r²SCAN shifted to the HSE06 gap predicts that Tl2Cu2NpS4 in C2/m has a refractive index at long wavelengths of 2.85, an electronic permittivity of 8.11, a refractive index at 589 nm of 3.60, a birefringence at long wavelengths of 0.244, a birefringence at 589 nm of 0.829 and an onset of direct absorption at 1 per μm of 1.86 eV.
r²SCAN+rVV10 shifted to the HSE06 gap predicts that Rb6AlP3 in P2_1/m has a refractive index at long wavelengths of 2.39, an electronic permittivity of 5.73, a refractive index at 589 nm of 2.89, a birefringence at long wavelengths of 0.247, a birefringence at 589 nm of 0.557 and an onset of direct absorption at 1 per μm of 1.74 eV.